DFT results

crystal & space group & system & functional & work function [eV] \\
\hline
ThSiTe & #129 & (001) surface plane & r2SCAN+rVV10 & 4.76 \\
Rh$_7$Ac$_3$Li$_2$ & #166 & (01$\bar{1}$2) surface plane & DFT (r2SCAN) & 3.25 \\
LiO$_4$Rb$_4$Si & I-4, no. 82 & (100)-oriented surface & DFT (PBE) & 1.42 \\
Ag$_4$Pd$_9$Ba$_4$ & #166 & (0001) surface plane & DFT (r2SCAN) & 1.69 \\